DFT results

With r2SCAN+SOC, we obtain for C16H12CdN2O8 (#13) a SOC-induced valence-band spin splitting of 0.00 meV, a linear-in-k valence-band spin-splitting parameter of 0.00 eV Å, a conduction-electron spin splitting of 0.00 meV and a conduction band spin splitting parameter α_c of 0.00 eV Å. Calculations on Sc2Te3 (P-1) with r2SCAN+SOC yield a SOC-induced valence-band spin splitting of 0.00 meV, a linear-in-k valence-band spin-splitting parameter of 0.00 eV Å, a conduction-electron spin splitting of 0.00 meV and a conduction band spin splitting parameter α_c of 0.00 eV Å. With r2SCAN+SOC, we obtain for AgF5Sn (#15) a SOC-induced valence-band spin splitting of 0.00 meV, a linear-in-k valence-band spin-splitting parameter of 0.00 eV Å, a conduction-electron spin splitting of 0.00 meV and a conduction band spin splitting parameter α_c of 0.00 eV Å. With r2SCAN+SOC, we obtain for RuSnTe (#14) a SOC-induced valence-band spin splitting of 0.00 meV, a linear-in-k valence-band spin-splitting parameter of 0.00 eV Å, a conduction-electron spin splitting of 0.00 meV and a conduction band spin splitting parameter α_c of 0.00 eV Å.